In the lab, Ta (Im-3m) shows a work function of 4.12 eV (mean of several measurements). With r²SCAN+rVV10 on rescaled PBEsol geometries, we obtain for Ta (750) [Im-3m] (stepped surface with (110) terraces, unreconstructed) (remark: not checked against measurements) a workfunction of 4.55 eV.
With LAK on r²SCAN geometries, we obtain for an O atom (bonded to 2 Ga and 1 Zn; 3.54 Å from the defect) at an O vacancy (charge 0; the missing O was bonded to 2 Ga and 1 Zn; nearest metals Ga at 1.5 Å, Ga at 1.8 Å, Zn at 2.7 Å, Ga at 3.4 Å and Zn at 3.5 Å) in amorphous InGaZnO_x (In/Ga/Zn molar ratio 1/3/2) (remark: such values missed their lab check; a learned potential made the glass) a ¹⁷O QCC (C_Q) of 4.25 MHz.
Calculations on the etch step (*N)ZrF3 + HF(g) → *NH + ZrF4(g) (HF breaking the last Zr-N back bond; once the site has reacted with 2 HF; Zr in place of the reacting Si atom; the site also has a dative bond to *NH2) on β-Si3N4(0001) with 6.0 NH2 and 6.0 NH per nm² (1.50 nm² cell) with r²SCAN+rVV10 (remark: this method missed its lab check on barriers) yield an energy of the transition state with respect to the infinitely separated reactants of 0.16 eV, an E_a,rev (from adsorbed products) of 1.83 eV and an overall activation energy (maximum energy rise from any state to any later state, desorption included) of 2.01 eV.
With B2GP-PLYP-D3(BJ)//ωB97X-D3(BJ), we obtain for the fragmentation of an isolated SbO(OH)2 molecule into SbO(OH)⁻ and OH upon electron attachment (remark: not checked against measurements) a 0 K thermochemical limit for the reaction of 0.43 eV.